Calculated properties

Calculations on a free-standing (110) slab of monoclinic (P21/c) Hf₀.₅Zr₀.₅O₂ with 8 cation layers (interleaved Hf and Zr planes, top and bottom surfaces each with 3 HCl adsorbed per 38 Å² cell) with one-shot HSE06 on r²SCAN+rVV10 orbitals and geometries (remark: not checked against measurements; sensitive to the arrangement of H; the k-mesh can miss a band edge) yield a depth of the bulk conduction band minimum below the higher of the two surface vacuum levels of 4.12 eV and an electron affinity measured from the bulk E_C to the lower of the two surface vacuum levels of 3.98 eV.